DFT results

compound	symmetry	case	method	remark	result
4H-silicon carbide	-	interstitial Fe atom (Fe_i), 4H structure, charge state +2, orientationally averaged, electron-phonon scattering not included	r2SCAN + T-matrix and Boltzmann transport	this method missed its lab check on dopants that give free carriers; the defect's scattering is probably a little low	lattice thermal conductivity (LTC) with 1 × 10^17 defects/cm^3 at T = 300 K 428 W/m-K; lattice component of the thermal conductivity at 300 K with 1 × 10¹⁸ defects per cm³ 421 W/m-K; lattice heat conductivity for 1 × 10¹⁹ defects per cubic centimeter at 300 K 371 W/m-K; k_ph (300 K, defect conc. 1e20 cm⁻³) 217 W/m-K; phononic thermal conductivity at 300 K with 1 × 10²¹ defects per cubic centimetre 86.6 W/m-K
interstitial F at the (211) twin boundary in θ-CuAl2	-	0.74 nm² per solute atom	PBEsol	not checked against measurements	Rice-Wang strengthening energy per solute atom (positive = strengthening, negative = embrittling), solute in its most stable site on either fracture surface -1.02 eV
β-Si3N4(0001) slab carrying 6.0 OH and 6.0 NH surface groups per nm²	-	reaction O-H* + Ru(EtCp)(dmpd) → O-Ru(EtCp)* + Hdmpd (Ru(EtCp)(dmpd) = (2,4-dimethylpentadienyl)(ethylcyclopentadienyl)ruthenium), simulation cell cross-section 1.50 nm²	ωB97M-V//r2SCAN+rVV10	r2SCAN+rVV10 missed its lab check on barriers; the slab has a lower form	activation barrier relative to the adsorbed state 1.27 eV; TS energy relative to separated reactants 0.16 eV
rutile SnO2	P42/mnm	Mo on Sn's site	r2SCAN with HSE06 band edges	-	E_ZPL (hole capture, initial charge +1) 1.45 eV; relaxation energy for hole capture in charge state +1 0.77 eV; average phonon energy ⟨ħω⟩ for hole trapping at a defect of charge +1 75 meV; lower limit on the Huang–Rhys factor for hole capture by a center of charge +1 10.2; classical nonradiative hole-trapping barrier (defect charge +1 before capture) 0.15 eV; emission bandwidth at 300 K for hole capture by a center of charge +1 0.60 eV
single In atom on freestanding 1T-PtSe2 monolayer with one Se vacancy in the top Se layer	-	-	r2SCAN+rVV10	this method missed its lab check; may not be converged	E_sheet + E_free atom − E_sheet+atom at the most stable site 3.10 eV; energy at the most stable site relative to bulk In -0.46 eV; energy at the most stable site relative to an adatom on the pristine sheet -1.37 eV
vacancy-compensated Sc-doped Pca2₁ ZrO2, Sc on 6.25% of cation sites and vacancies on 1.56% of O sites	-	uniform switching through the tetragonal structure, (111) film, ε_biax = -1%, one quasirandom Zr30Sc2O63 cell	r2SCAN+rVV10	-	anion switching displacement relative to the cations (mean) 0.553 Å; path-averaged effective charge of an anion -1.98 e
gas-phase reaction RuCl → Ru + Cl	-	-	a collision-limit estimate on ωB97M(2)//PBE0-D3(BJ)	not checked against measurements; spin-orbit coupling is treated only roughly	log10 of an upper bound on the high-pressure rate constant in s⁻¹ at 200 °C -23.4; log10 of an upper bound on the high-pressure rate constant in s⁻¹ at 300 °C -16.7; log10 of an upper bound on the high-pressure rate constant in s⁻¹ at 400 °C -12.0
adsorbate-free α-Al2O3(0001) surface	-	reaction NH3 → NH2* + H* (dissociative adsorption), periodic surface cell, 1.37 nm²	ωB97M-V//r2SCAN+rVV10	r2SCAN+rVV10 missed its lab check on barriers	E_a from the adsorbed state 0.98 eV; transition state energy with respect to the isolated reactants -0.79 eV; energy barrier of the reverse step 0.12 eV
SiI3CH3(ads) on TiSi(210) (Si-term., b < c < a)	-	-	optB88-vdW//rev-vdW-DF2	the same calculation in rev-vdW-DF2 missed its lab check on binding energies; an adsorbate has partly split; some starts fell apart, so it may be short-lived	free energy of adsorption with harmonic vibrational contributions at 200 °C and 10 Pa -0.68 eV; free energy of adsorption with harmonic vibrational contributions at 300 °C and 10 Pa -0.41 eV; free energy of adsorption with harmonic vibrational contributions at 400 °C and 10 Pa -0.15 eV
gas-phase dissociation AlMe(nBu) → AlMe + nBu	-	-	B2GP-PLYP-D3(BJ)//ωB97X-D3(BJ)	not checked against measurements	bond dissociation energy (BDE) at 0 K 1.66 eV
Si-terminated fluorite CoSi2(111) with 4.1 Cl atoms per nm², deposited at random and annealed	-	mean of 2 samples, cut with its top layer 0.77 Å above the next (Co) layer, 147 Å² surface cell	PBEsol + Boltzmann transport	the same calculation in r2SCAN missed its lab check on pure metals	diffuse scattering fraction 1 - p (0 for specular scattering) 0.844; resistivity size-effect coefficient per surface, Δρ × t, thick-film limit 15.68 μΩ cm nm
Cu monomer on Ru(0001) with a quarter of the first-layer atoms replaced by Bi	-	-	r2SCAN+rVV10	this method missed its lab check on metal adatoms; the slab's magnetism may be an artefact; the clean slab's structure differs between functionals; the added element's arrangement is assumed	adsorption energy relative to the free atom (negative = bound) -3.242 eV
gas-phase dissociation EtPO3H2 → PO(OH)2 + C2H5	-	parent molecule: ethylphosphonic acid	r2SCAN-D4//ωB97X-D3(BJ)	not checked against measurements	bond dissociation energy (BDE) at 0 K 3.48 eV
isolated neutral S–K atom pair	-	collision: head-on, energy: CM frame, electronic state: lowest found	scalar-relativistic PBE0	not checked against measurements	closest-approach distance at 1000 eV 0.4448 Å; closest-approach distance at 3000 eV 0.285 Å
interstitial oxygen in amorphous indium zinc oxide (In:Zn = 1:1)	-	at a site where it rests at charge 0 as a peroxide ion, with O bonded to Zn at 1.98 Å, Zn at 2.10 Å, In at 2.62 Å, and O bonded to Zn at 2.03 Å, In at 2.11 Å, Fermi level at the conduction band minimum, against ½O2	r2SCAN	a learned potential made the glass; not checked against measurements, and a related check on crystals missed; one site in one model	E_form, charge state 0 0.81 eV; E_form, charge state -2 0.10 eV
HfSiO4 (hafnium silicate)	I41/amd	B substituting for O (BO)	DD-RSH-CAM	-	nearest-neighbor B-Si distance (charge state -3) 1.79 Å; magnitude of the B displacement from its lattice site for defect charge -3 0.32 Å
the reaction CNH2* → CNH* + H* on Si/Ti-terminated C54-TiSi2(131) (axes a < b < c)	-	-	rev-vdW-DF2	not checked against measurements	ΔE_rxn (species adsorbed separately) 0.18 eV
(O2)_i in a-InGaZnO4 (270 K/ps quench)	-	charge -2, as a peroxide ion, with O bonded to In at 2.23 Å, In at 2.39 Å, and O bonded to Ga at 2.00 Å, Ga at 2.20 Å, Ga at 2.25 Å	r2SCAN	a learned potential made the glass	bond length d(O-O) 1.487 Å; highest harmonic LVM wavenumber of the defect in a rigid host 860 cm⁻¹; average net Bader charge on that O -0.73 e
isolated neutral Na–Hg atom pair	-	lowest-energy spin-unrestricted solution found	scalar-relativistic r2SCAN	-	N_α − N_β at R = 0.25 Å 3; N_α − N_β at R = 0.3 Å 3; N_α − N_β at R = 0.35 Å 3; N_α − N_β at R = 0.4 Å 3; N_α − N_β at R = 0.45 Å 3; N_α − N_β at R = 0.5 Å 3
amorphous WO3 with 4.1 OH per nm² (a model of tungsten's native oxide)	-	MoO2Cl2 adsorbed on a full inhibitor layer of (dimethylamino)trimethylsilane (bound by SiMe3(NMe2) + H* → SiC3H9* + C2H7N; 2.7 per nm²), less one molecule per cell,, 1.46 nm² cell, gas at 10 Pa	transition-state theory on optB88-vdW//r2SCAN+rVV10	not checked against measurements; one patch of a glass that a learned potential made; with estimated vibrations	common logarithm of the fraction of sites occupied by the intact molecule at equilibrium at 400 °C, disregarding reactions -7.8
monoclinic hafnium oxide	P21/c	defect pair of Si substituting for Hf and the O self-interstitial (Si_Hf–O_i), charge +1, spin 1/2, about C1 symmetry, nucleus: O with 1 O at 1.32 Å, 1 Si at 1.83 Å and 1 Hf at 2.68 Å, part of the defect and with the most spin	HSE06	the sign means little, as η is near 1	electric quadrupole interaction constant eQV_zz/h of O-17 12.2 MHz; η_Q 0.99
MoO2(C2H5)Br + H → MoO2Br + C2H6 reaction with all species adsorbed on Mo(110)	-	-	optB88-vdW//rev-vdW-DF2	the same calculation in rev-vdW-DF2 missed its lab check; the saddle is only one stage's, and another may be higher; DFT didn't follow the whole path	activation energy relative to the separately adsorbed reactants 1.39 eV
amorphous SiO2 with 4.1 F/nm²	-	etch step (*O)2SiF2 + Cl(g) → (*O)SiClF2 + *O• (Cl• breaking the Si-O back bond, from the Si side; once the site has reacted with 1 HF), site with one Si atom initially bonded to two F (1.56, 1.57 Å) and two O (1.60, 1.60 Å), 1.45 nm² surface cell	HSE06-D3(BJ)//r2SCAN+rVV10	this method missed its lab check on barriers; one patch of a glass that a learned potential made; one site of one small amorphous model; semilocal DFT tends to lower or remove radicals' barriers; the surface is metastable, as it has a lower form; without the halogen atom's spin-orbit coupling	TS energy relative to separated reactants 1.11 eV
Si–N bond cleavage in Si(CH3)3-NHSiH3 (a cluster model of SiCN) by F⁻ in aqueous solution	-	direct reaction in 1 M etchant without forming an adduct, 3 extra explicit solvent waters	PBE0-D3(BJ)/SMD//B3LYP-D4	this method missed its lab check; ωB97M-V's Si-N barriers are far below those from measured etch rates	ΔG‡ at 25 °C (maximum rise in G from the reactants or any prior minimum) 105.8 kJ mol⁻¹; log10 of the pseudo-first-order Eyring rate constant per bond in s⁻¹ at 25 °C and 1 mol/L etchant -5.7